Simulation summary

1T-CrTe2; BEEF-vdW (remark: without LO-TO splitting); highest-frequency Γ mode without LO–TO splitting: 218 cm-1
TaW2Ru (F-43m, #216); PBEsol; theoretical density: 17.31 g cm⁻³; avg. NN distance rNN: 2.725 Å; lattice parameter a: 6.294 Å; average distance from the Ru site to its 8 nearest neighbors: 2.725 Å
RbSnTe2F (P21/m), on the lattice of RbSnSe2F; r2SCAN; N(E) within ~0.2 eV of EF: 0.151 states/eV per atom
ZrAlB4 (Pmmm, #47), superlattice, 1/1 stacking; optB86b-vdW; N(E) within ~0.4 eV of EF: 0.162 states/eV per atom
NbIrTiAl (F-43m, #216); HISS (remark: not the ground state); lowest ω_opt(Γ) (< 0 if imaginary): 177.1 cm-1
Ra2YMoO6 (Fm-3m); PBEsol; Poisson's ratio (Hill): 0.267; longitudinal wave speed cL in a polycrystal: 5.627 km s⁻¹; speed of sound (shear waves, polycrystal): 3.171 km s⁻¹; Debye temperature ΘD from the average sound velocity: 426.9 K
MgZn4Se3Te2 (Cm, #8); r2SCAN-L; computed VBM–CBM gap: 1.58 eV
In5P3S3 (Pmm2, #25); PBEsol; directional harmonic mean hole mass ⟨1/mh*⟩⁻¹: 1.057 m0; polycrystalline shear modulus in the Voigt-Reuss-Hill approximation: 15.97 GPa; aggregate Young's modulus Y (VRH): 41.89 GPa; Poisson's ratio (Hill): 0.311; longitudinal wave speed cL in a polycrystal: 3.643 km s⁻¹; speed of sound (shear waves, polycrystal): 1.907 km s⁻¹
Lu2TeS (R3m, #160); BEEF-vdW (remark: without LO-TO splitting); highest-frequency Γ mode without LO–TO splitting: 285 cm-1
Ta2TiN3 (Cm, #8); r2SCAN; λ: 0.435; mean free path le of conduction electrons at 300 K: 3.650 nm
Ti4GeSi (I422, #97); r2SCAN+rVV10; average volume per atom: 15.7 Å³ per atom
LaIrAsO (P4/nmm, #129); PBEsol (remark: without LO-TO splitting); highest-frequency Γ mode without LO–TO splitting: 421 cm-1